Within DFT-r2SCAN, BaLa3Al8 (P3m1, No. 156) is found to have a mass per unit volume of 4.587 g/cm³, a mean nearest-neighbour (NN) spacing of 3.029 Å, a length of lattice vector a of 5.828 Å, a lattice constant c of 9.476 Å and a mean distance d_avg of the 16 nearest atoms from the Ba site of 3.470 Å.
Within B1WC, Au2BrI (P42cm, No. 101) is found to have a calculated band-gap energy of 2.28 eV.
Within DFT-r2SCAN, TiMoCu (P4/nmm, No. 129) is found to have an intrinsic resistivity at 300 K of 13.0 micro-ohm cm.
NiRh2 (Immm) was studied in HSE12s, where its density of electronic states g(E) within roughly 0.2 eV on either side of the Fermi level equals 0.934 states/eV per atom and its ⟨v_F⟩ equals 3.734 10⁵ m/s.
Ru2GaAl (P4/mmm) was studied in r2SCAN+rVV10, where its density of electronic states g(E) within roughly 0.2 eV on either side of the Fermi level equals 0.781 states/eV per atom and its ⟨v_F⟩ equals 4.751 10⁵ m/s.
Y2AlGaW2O12 (P-3, No. 147) was studied in DFT-PBEsol, where its bulk modulus B equals 103 GPa.
Within r2SCAN+D3(BJ), GaPSe4 (P-42c, No. 112) is found to have a m_h* (harmonic average over directions) of 0.971 mₑ.
Within TASK, Mg4STe3 (Cm, No. 8) is found to have an effective mass of electrons of 0.41 mₑ.